Computed values

r²SCAN+rVV10 run on hexagonal InN(0001)A grown on trigonal InSiTe3(0001) finished: ideal work of separation = 1.41 J m-2, shortest interatomic distance across the interface = 1.69 Å
r²SCAN+rVV10 run on P-31m BaSb2O6(11-20) on I-4 InPS4(100) finished: ideal work of separation = 0.664 J m-2, shortest interatomic distance across the interface = 2.05 Å, interface dipole = -0.267 eV
r²SCAN+rVV10 run on rhombohedral SrCN2(01-12) grown on 4H-CdBr2(0001) [4H polytype] finished: ideal work of separation = 0.236 J m-2, shortest interatomic distance across the interface = 3.33 Å, interface dipole = 0.0915 eV
r²SCAN+rVV10 run on tetragonal Sn(110) grown on cubic LaS(100), fit 2 finished: ideal work of separation = 1.19 J m-2, shortest interatomic distance across the interface = 3.27 Å, work function difference (film minus the substrate) = 2.48 eV
r²SCAN+rVV10 run on cubic GaSb(100) grown on tetragonal BaTiO3(100) finished: ideal work of separation = 0.788 J m-2, shortest interatomic distance across the interface = 1.98 Å, interface dipole = 0.479 eV
r²SCAN+rVV10 run on Pnma SrCaSn(100) on P21 HfZrO4(001) [ferroelectric hafnia (100)] finished: ideal work of separation = 0.894 J m-2, shortest interatomic distance across the interface = 2.28 Å, interface dipole = -1.12 eV
r²SCAN+rVV10 run on orthorhombic TiGe2(001) grown on fcc Cu(111), fit 2 finished: ideal work of separation = 3.12 J m-2, shortest interatomic distance across the interface = 2.46 Å, work function difference (film minus the substrate) = -1.06 eV
r²SCAN+rVV10 run on orthorhombic Ni2Si(001) grown on rhombohedral Ba3W2O9(01-12) (remark: this method failed a lab check: work of separation) finished: ideal work of separation = 0.868 J m-2
r²SCAN+rVV10 run on Ag(111) deposited on ZnGa2O4(001) (remark: this method failed a lab check: a work of adhesion's change between two substrates) finished: ideal work of separation = 1.00 J m-2, W_ad (capped at 2γ_metal) = 1.00 J m-2, equilibrium contact angle = 101 °
r²SCAN+rVV10 run on cubic MgS(100) grown on tetragonal ThOS(001) finished: ideal work of separation = 0.299 J m-2, shortest interatomic distance across the interface = 2.91 Å, interface dipole = 0.0446 eV
r²SCAN+rVV10 run on bilayer NaSnPO3F(OH) finished: W_sep = 0.566 J m-2, shear stiffness per unit area = 30.8 GPa/nm, vertical distance between the layers' facing surface atoms = 0.217 Å
r²SCAN+rVV10 run on tetragonal Mo3B2(100) grown on orthorhombic perovskite YScO3(001) (remark: this method failed a lab check: work of separation) finished: ideal work of separation = 2.38 J m-2
r²SCAN+rVV10 run on body-centered cubic Nb(110) grown on orthorhombic AlInN2(010) [wurtzite (10-10)], fit 4 (remark: this method failed a lab check: work of separation) finished: ideal work of separation = 3.49 J m-2
r²SCAN+rVV10 run on Pnnm Ti2Se(010) on P63/mmc Ru(10-10) finished: ideal work of separation = 4.37 J m-2, shortest interatomic distance across the interface = 2.24 Å, work function difference (film minus the substrate) = -1.18 eV
r²SCAN+rVV10 run on cubic PtSn2(110) grown on bixbyite Gd2O3(110) (remark: this method failed a lab check: work of separation) finished: ideal work of separation = 0.882 J m-2
r²SCAN+rVV10 run on tetragonal Ba2Nb5O9(001) grown on orthorhombic Zn2SnO4(010) [spinel (110)] (remark: this method failed a lab check: work of separation) finished: ideal work of separation = 2.18 J m-2
r²SCAN+rVV10 run on Fm-3m Ag(111) on R3m KNO3(11-20) (remark: this method failed a lab check: work of separation) finished: ideal work of separation = 0.315 J m-2
r²SCAN+rVV10 run on trigonal La2O3(0001) grown on TiO2(101) (I41/amd) finished: ideal work of separation = 1.61 J m-2, shortest interatomic distance across the interface = 1.84 Å, interface dipole = -1.42 eV
r²SCAN+rVV10 run on bct In(101) grown on hexagonal ScB2(11-20), fit 4 finished: ideal work of separation = 2.12 J m-2, shortest interatomic distance across the interface = 2.55 Å, work function difference (film minus the substrate) = 0.181 eV
r²SCAN+rVV10 run on rhombohedral AgScO2(0001) grown on tetragonal CuInSe2(101) finished: ideal work of separation = 1.31 J m-2, shortest interatomic distance across the interface = 2.12 Å, interface dipole = -1.84 eV
r²SCAN+rVV10 run on cubic YPd3(100) grown on γ-Sr2GeSe4(010) (remark: this method failed a lab check: work of separation) finished: ideal work of separation = 1.35 J m-2
r²SCAN+rVV10 run on trigonal Co2AlSi2(01-11) grown on TiSi2(111) (Fddd) finished: ideal work of separation = 2.69 J m-2, shortest interatomic distance across the interface = 2.16 Å, work function difference (film minus the substrate) = 0.184 eV
r²SCAN+rVV10 run on Fe2P-type Pd2Si(0001) grown on fcc Cu(111) finished: ideal work of separation = 2.91 J m-2, shortest interatomic distance across the interface = 2.48 Å, work function difference (film minus the substrate) = -0.427 eV
r²SCAN+rVV10 run on cubic HfB12(100) grown on hexagonal Zr(10-10) finished: ideal work of separation = 5.12 J m-2, shortest interatomic distance across the interface = 2.20 Å, work function difference (film minus the substrate) = 1.04 eV